First-principles data

1. cubic TeZn, -1.5% isotropic strain within the (001) plane: DFT-HSE06 computed bandgap 2.28 eV [measured: unstrained TeZn (F-43m): band gap 2.26 eV (298 K)]
2. BrTeY in Pmmn, orthorhombic, +1% isotropic strain within the (001) plane: evGW0@PBEsol computed bandgap 2.56 eV
3. Co2Pt in P-3m1, trigonal: DFT-HSE06 computed bandgap 0.00 eV
4. MgSc2Se2Te2 in P1, triclinic, lattice parameters set to MgGa2Se2Te2 values: DFT-PBEsol computed bandgap 1.18 eV
5. BaCdLi2Sb2 in C2/m, monoclinic: SCAN computed bandgap 0.16 eV
6. Au2Sb in P63/mmc, hexagonal: HSE12s computed bandgap 0.00 eV
7. Po3S5Se in P1, triclinic: SCAN computed bandgap 1.00 eV
8. Cu2InSb2 in P-3m1, trigonal, lattice parameters set to Zn2InSb2 values: DFT-PBEsol computed bandgap 0.00 eV
9. PdS3Si in C2/m, monoclinic: r²SCAN+rVV10 computed bandgap 1.33 eV
10. IrKS2 in R3m, rhombohedral: GW (G0W0@HSE06) computed bandgap 2.49 eV
11. IMgSbSe2 in C2/m, monoclinic: DFT-HSE06 computed bandgap 1.91 eV
12. Co2CuTa3 in P-3m1, trigonal: PBEsol+SOC computed bandgap 0.00 eV
13. Zr3Ru6Sn2Ge in Immm: DFT-PBEsol computed bandgap 0.00 eV
14. CdO6SiZn3 in R3m, rhombohedral: r²SCAN+D3(BJ) computed bandgap 0.79 eV
15. Be2Hg2STe3 in Pmm2, orthorhombic, -2% isotropic strain within the (001) plane: GW (G0W0@PBE) computed bandgap 0.56 eV
16. LaPdGe in I41md: optB86b-vdW computed bandgap 0.00 eV
17. Cd2HgZnSe4 in P3m1, on the lattice of Cd2HgZnS4: DFT-r2SCAN computed bandgap 0.84 eV
18. AlGaGeRb2Si in Cm, monoclinic: DFT-HSE06 computed bandgap 0.62 eV
19. HfRu2Sb in P4/mmm, tetragonal: DFT-HSE06 computed bandgap 0.00 eV
20. Pd3V in R-3m, rhombohedral: DFT-HSE06 computed bandgap 0.00 eV
21. AlGaSb2 in P3m1, trigonal, periodic 3/3 multilayer: DFT-HSE06 computed bandgap 1.12 eV
22. Lu2Rh2Sb in Immm, on the lattice of La2Rh2Sb: HISS+SOC computed bandgap 0.00 eV
23. NiPtSe4 in P2/m, monoclinic: HSE06+D3(BJ) computed bandgap 0.00 eV
24. CdZn3SeTeS2 in Amm2: DFT-r2SCAN computed bandgap 1.26 eV